crystal, symmetry, method, remark, net magnetic moment [μB/atom]
TaO(AsO4), "Pnma, orthorhombic", r²SCAN, -, 0.00
SmZnPO, "P4/nmm, tetragonal", r²SCAN, 4f moments left out, 0.00
SbO(PO4), "C2/c, monoclinic", LDA, -, 0.00
Th3O2N2Se, "R-3m, rhombohedral", r2SCAN+rVV10, -, 0.00
rocksalt strontium selenide, "Fm-3m, cubic", r²SCAN, -, 0.00
Mg2I3, P-31m, r2SCAN+rVV10, -, 0.00
RbAcTiO4, "P21/c, monoclinic", r²SCAN, -, 0.00
MoIrP, Pnma, r²SCAN, -, 0.00
chromatite (calcium chromate), -, r²SCAN, -, 0.00
Ca4SnSe5, I4, r²SCAN, -, 0.00
CaAu, "I41/amd, tetragonal", PBE, -, 0.00
CdSnO3, Pnma, r²SCAN, -, 0.00
ZrPdP, Pnma, r²SCAN, -, 0.00
NdNiPbSn, "Cmcm, orthorhombic", r²SCAN, 4f moments left out, 0.00
LaNiF7, P21, r2SCAN+U, -, 0.00
CaUCoSi6, "P4mm, tetragonal", r²SCAN, -, 0.00
RhPtSb2, "P-3m1, trigonal", BEEF-vdW, -, 0.00
LiPbIO6, "P312, trigonal", r2SCAN+rVV10, -, 0.00
CuAlS2 (copper aluminum sulfide), "Cmmm, orthorhombic", HSE06+D3, -, 0.00
L12 NbRu3, -, PBE, -, 0.00
Er2Ni2I, "P63/mmc, hexagonal", r²SCAN, 4f moments left out, 0.03
Cs3Sb2Br9, P-3m1, r2SCAN+rVV10, -, 0.00
LiLu2Ru, "Fm-3m, cubic", r2SCAN+rVV10, -, 0.00
Nb2MoO6(SeO3)(SeO4), "C2, monoclinic", HSE06+D3, -, 0.00
TiNF (titanium nitride fluoride), "Pmmn, orthorhombic", r2SCAN+D4, -, 0.00
La2IrSn, I4/mmm, r2SCAN+rVV10, -, 0.00
NiFe2As2Te4, "P21/c, monoclinic", r2SCAN+rVV10, -, 0.00
SrPtAl, "Pnma, orthorhombic", r²SCAN, -, 0.00
double perovskite strontium yttrium niobate, -, r²SCAN, -, 0.00
YSiTe, "P4/nmm, tetragonal", r2SCAN+D4, -, 0.00
Tl2TiTeO6, "R3, rhombohedral", r2SCAN+rVV10, -, 0.00
LaY2Ni9, "R-3m, rhombohedral", r²SCAN, -, 0.14